Simulation summary

crystal  system  functional  remark  Ru–O distance of the forming or breaking bond in the activated complex [angstrom]  Ru–C distance of the forming or breaking bond in the activated complex [angstrom]
a-SiO$_2$ with an OH site density of 4.1 sites/nm²  reaction [C5H13O2Si]* + Ru(dmbd)(CO)3 → [C5H13O2Si]Ru(dmbd)(CO)2* + CO (Ru(dmbd)(CO)3 = tricarbonyl(2,3-dimethylbutadiene)ruthenium) at a full inhibitor layer of trimethoxy(propyl)silane (bound by Si(nPr)(OMe)3 + H* → SiC5H13O2* + CH4O; 2.8 per nm²), less one molecule per cell,, 1.45 nm² cell  r2SCAN+rVV10  an unconfirmed saddle; one patch of a glass that a learned potential made; the slab has a lower form  2.66  2.60